{"formula": "trigonal GaB₂P₃", "sg": "P3m1, no. 156", "xc": "PBE", "formation energy per atom [eV per atom]": -0.2}